When a free-standing (101̄0) nanofilm (thickness 1.11 nm) of Al₃Ni₂ (P3̄m1, No. 164) (10 atomic layers, both faces Al-terminated) is calculated with PBEsol on rescaled r2SCAN geometries, the density of states at the Fermi level is 0.265 states/(eV atom).